{"formula": "first intermediate in the aqueous cleavage of the Si-Sb bond of SiF3-SbH2 (a cluster model of antimony-doped silicon) by HF", "case": "3 further explicit waters, etchant at 1 mol/L, associative path; at this point: adduct", "xc": "B3LYP-D4/C-PCM", "Si-Sb distance (bond to the leaving group) [Å]": 2.596}